Simulation summary

interstitial H in amorphous InGaZnO4, 168-atom sample no. 4
functional: HISS
remark: a learned potential made the glass; not checked against measurements
position of the (+1/-1) defect level below the bottom of the conduction band (energetically most favourable site for each charge, hydride centres only at -1): -0.55 eV
energy of the conduction band minimum relative to the (+1/-1) transition level, between each charge state's most favourable site: -0.43 eV

F on O's site in amorphous In-Ga-Zn oxide (In:Ga:Zn = 2:1:1), at an O site originally bonded to Ga at 1.83 Å, Ga at 1.84 Å, Zn at 2.03 Å
functional: r2SCAN meta-GGA
remark: a learned potential made the glass; not checked against measurements; one site in one model; includes a lasting rearrangement of the glass
(+1/-1) thermodynamic transition level below the conduction band edge: -1.00 eV